Compound, Case, Method, Remark, Result
SiO2 on 4H-SiC(11-20), Si atom (bonded to 1 F at 1.60 Å and 3 C at 1.83 to 1.86 Å; bonded to the added F; 0.9 Å into the 4H-SiC from the interface) at a Si dangling bond (backed by three C) with added F (charge 0; 0.2 Å into the 4H-SiC from the interface) in a stack, HSE06 ΔSCF, atoms' shifts narrowly missed their lab check; one small model of the interface; the frozen core made Si's shifts 12% too large in test molecules, Si 2p core-level shift relative to the same atom in the defect-free structure 0.97 eV
(001)Si/SiO2 structure, "Si atom (bonded to 1 F at 1.59 Å, 1 O at 1.62 Å and 2 Si at 2.32 to 2.33 Å; bonded to the added F; 1.3 Å into the Si from the interface) at a Si dangling bond (backed by two Si and one O) with added F (charge 0; 0.7 Å into the Si from the interface) in a stack", PBEsol ΔSCF on HSE06 geometries, atoms' shifts narrowly missed their lab check; one small model of the interface; the frozen core made Si's shifts 12% too large in test molecules, Si 2p core-level shift relative to the same atom in the defect-free structure 0.76 eV; initial-state contribution to the Si 2p core-level shift relative to the same atom without the defect 0.62 eV; final-state contribution to the Si 2p core-level shift relative to the same atom without the defect 0.14 eV
film of SiO2 on (110) Si0.75Ge0.25 fully strained to Si, Si atom (bonded to 2 O at 1.61 to 1.62 Å and 2 Si at 2.31 to 2.35 Å; bonded to the added O; 0.8 Å into the Si0.75Ge0.25 from the interface) at interstitial O (charge 0; 0.3 Å into the Si0.75Ge0.25 from the interface) in a stack, r2SCAN ΔSCF on HSE06 geometries, atoms' shifts narrowly missed their lab check; one small model of the interface; the frozen core made Si's shifts 12% too large in test molecules, Si 2p binding energy minus its average over interior sites of the Si0.75Ge0.25 without the defect 1.53 eV
Si (silicon), "complex formed by Al on a lattice site and N on a lattice site, charge 0, atom: Si with 1 N at 1.97 Å and 3 Si at 2.39 to 2.42 Å, 2.0 Å from the defect", PBEsol ΔSCF on r2SCAN geometries, such values missed their lab check; one k-point can split like atoms by about 0.3 eV; the frozen core may make Si's shifts 10 to 20% too large, Si 2p XPS chemical shift relative to the defect-free host 1.07 eV